DFT results

HSE predicts that BrH2I3Pu2 (space group P3m1) has a calculated smallest direct gap of 2.90 eV.
r2SCAN+U predicts that LiO5PbPu (space group C2/c) has a calculated smallest direct gap of 1.81 eV and a calculated energy gap including spin-orbit interaction of 1.39 eV.
r2SCAN+U predicts that CaFeO5Si (space group C2/c) has a calculated smallest direct gap of 0.15 eV.
HSE gives CsHoSe3Zn (space group Cmcm) (remark: 4f levels left out) a calculated smallest direct gap of 3.11 eV.
HSE gives HgB12H12 (space group C2/c) a calculated smallest direct gap of 3.56 eV, a calculated energy gap including spin-orbit interaction of 3.56 eV and a calculated smallest direct gap including spin–orbit coupling (SOC) of 3.56 eV.
HSE gives CdCl4Zn (space group C2/m) a calculated smallest direct gap of 5.33 eV and a calculated energy gap including spin-orbit interaction of 5.23 eV.
HSE gives inverse perovskite GeOSr3 (space group Pnma) a calculated smallest direct gap of 0.73 eV and a calculated energy gap including spin-orbit interaction of 0.70 eV.
HSE gives O6SnSrTl2 (space group R3) a calculated smallest direct gap of 1.52 eV, a calculated energy gap including spin-orbit interaction of 1.47 eV and a calculated smallest direct gap including spin–orbit coupling (SOC) of 1.49 eV.
HSE predicts that Ag3(AsF6)Cl2 (space group C2/m) has a calculated smallest direct gap of 3.32 eV and a calculated energy gap including spin-orbit interaction of 3.25 eV.
HSE predicts that BaSe2 (space group C2/c) has a calculated smallest direct gap of 1.72 eV and a calculated energy gap including spin-orbit interaction of 1.60 eV.
HSE gives As2Ba5O2 (space group Fmmm) a calculated smallest direct gap of 1.36 eV and a calculated energy gap including spin-orbit interaction of 1.31 eV.
GW (G₀W₀@r2SCAN) predicts that AlNO2Zn2 (space group Cmc2_1) has a calculated smallest direct gap of 3.88 eV, a quasiparticle residue at the top of the valence band of 0.78, a quasiparticle residue at the bottom of the conduction band of 0.83, a calculated energy gap including spin-orbit interaction of 3.88 eV and a calculated smallest direct gap including spin–orbit coupling (SOC) of 3.88 eV.